Computed values

formula, space group, case, experimental value, theory, result
Fe₅O₆ (iron oxide), No. 14, -, -, r2SCAN+U with independent particles and r2SCAN+U's gap, spread of the absorption onset energy E_onset between polarisations 0.10 eV; ε∞ (IPA) 6.36; absorption coefficient at 589 nm 0.86 per μm; photovoltaic efficiency limit for an absorber thickness of 30 nm 13.4 %
LiNbTeSe, P63mc, -, -, DFT (r2SCAN), shear modulus μ 39 GPa; E 95 GPa
CaMg₅Pd intermetallic, No. 63, spin-orbit: if heavy, -, DFT (r2SCAN), "electrical resistivity due to phonon scattering at 300 K in the direction of highest conductivity (r²SCAN plus any spin-orbit coupling correction) 7.69 μΩ cm; resistivity anisotropy ρ_max/ρ_min (r2SCAN, with any spin-orbit correction) 1.92; phonon contribution to the resistivity at 77 K from Ziman's formula with the r2SCAN functional and any spin-orbit coupling (SOC) correction 1.59 μΩ cm; d ln ρe-ph/dT at T = 300 K (r2SCAN, SOC-corrected where applicable) 0.367 % per K; electron momentum relaxation time at 300 K (Drude model) 18.8 fs; plasma energy ħω_p (r2SCAN) 4.92 eV"
Y₆IrO₁₂ (yttrium iridium oxide), No. 148, -, -, Boltzmann equation in r2SCAN, "proportion of κL due to wave-like phonon tunnelling at 300 K (Boltzmann equation, r2SCAN) 8.11 %; mean phonon Γ/ω at 300 K (r2SCAN BTE) 2.05 %"
Fe2Ga, Cmmm, -, -, DFT (r2SCAN), shear modulus μ 50 GPa; E 135 GPa
Ba5Bi3, P63/mcm, -, "density = 6.31 g/cm³ (Mn5Si3 type, X-ray diffraction)", r2SCAN+rVV10, density 6.18 g/cc; energy relative to competing phases -42 meV per atom; cohesive energy of the solid 3.50 eV per atom
Ti₂Ta₂O₉ (titanium tantalum oxide), No. 10, (010) surface, -, DFT (r2SCAN), surface energy γ 0.76 J/m2
O24 Si1 V11, No. 2, -, -, r2SCAN+U, shear modulus μ 128 GPa; E 323 GPa